crystal  space group  case  method  remark  result
Cs2Zn(N3)4(100) slab  Pca2_1, No. 29  top layer a half layer of N, then N, from the bulk band edges  HSE  -  ionization energy 6.47 eV
BaS2O7  P-1  (01-1) surface, ending in O over S and 2 O, from the bulk band edges  r²SCAN  -  ionization energy 8.82 eV
rubidium lithium lead oxide Rb2Li14Pb3O14  Immm, No. 71  rubidium-site vacancy (VRb)  r2SCAN with HSE06 band edges  further charges may be stable  no-phonon line energy for electron trapping by the defect in charge state 0 2.48 eV; dFC (electron capture, initial charge state 0) 1.05 eV; ⟨ħω⟩ (e⁻ capture, initial q = 0) 60 meV; classical energy barrier to non-radiative electron capture by the defect in charge state 0 0.49 eV; luminescence peak if a centre of charge 0 captures an electron radiatively 1.44 eV; photoluminescence linewidth at room temperature for recombination of a conduction-band electron with the defect in charge state 0 0.65 eV
BaBiBS4  C2/m, No. 12  tin atom occupying a bismuth lattice site (SnBi), in the growth that favours it most  r2SCAN with HSE06 band edges  further charges may be stable  formation energy (charge +1, Fermi level at VBM) -0.81 eV; formation energy (charge -1, Fermi level at VBM) 1.54 eV
Mg3HgS4  P-43m  S on Hg's site  r2SCAN with HSE06 band edges  -  unpaired electron count at charge +2 0.00; unpaired electron count at charge +1 1; unpaired electron count at charge 0 0.00; unpaired electron count at charge -1 1; unpaired electron count at charge -2 0.00
copper(I) oxide (Cu2O)  Pn-3m, No. 224  zinc atom occupying a copper lattice site (ZnCu)  HSE  -  ZPL position for hole capture by a center of charge 0 1.35 eV; Franck–Condon shift for hole capture at charge 0 0.29 eV; average phonon energy ⟨ħω⟩ for hole trapping at a defect of charge 0 43 meV; classical barrier ΔEb for non-radiative hole capture in the 0 charge state 0.98 eV; peak emission energy Eem for hole capture at charge 0 (if radiative) 1.06 eV; 300 K emission peak width (FWHM) for capture of a VBM hole by the 0 charge state 0.32 eV
SrPtSi  P213  (110) surface, ending in Sr over SrPtSi  r²SCAN  -  mean in-plane tensile surface stress 0.5 N/m
yttrium trifluoride (YF3)  Pnma, No. 62  zinc interstitial migration, orthorhombic, neutral charge state  HSE  -  Em along [0 1 0] 0.41 eV
w-aluminum nitride  -  chromium atom occupying an aluminum lattice site (CrAl)  HSE  -  photoluminescence linewidth at room temperature for recombination of a conduction-band electron with the defect in charge state +1 0.71 eV
lithium indium selenide (LiInSe2)  Pna2_1, No. 33  selenium-site vacancy (VSe), site 4a at 0.08 0.63 0.38  r2SCAN+rVV10 with HSE06 band edges  -  (2+/0) charge transition level above the VBM 0.91 eV; (2+/0) charge transition level below the CBM 1.75 eV; (0/-) charge transition level above the VBM 2.47 eV; (0/-) charge transition level below the CBM 0.19 eV; (-/2-) charge transition level above the VBM 2.65 eV; (-/2-) charge transition level below the CBM 0.01 eV
CdSiAsP  I2_12_12_1, No. 24  lithium atom occupying a cadmium lattice site (LiCd), in the growth that favours it most  r2SCAN with HSE06 band edges  -  formation energy ΔEf with the Fermi level at the center of the bandgap 0.13 eV
GaTeCl  Pnnm  Te vacancy  r2SCAN+rVV10 with HSE06 band edges  further charges may be stable  (2+/0) charge transition level above the VBM 0.74 eV; (2+/0) charge transition level below the CBM 2.28 eV; (0/2-) charge transition level above the VBM 2.21 eV; (0/2-) charge transition level below the CBM 0.81 eV